Simulation summary

Ge dangling bond (backed by three O) with P in place of the Ge near the interface of nitrided GeO2 on Ge(001), 5.1 Å from interface 1 on the amorphous GeO2 side; HISS (remark: one site in one model; shallow levels aren't counted); stable charge across the gap of Ge 0.00 e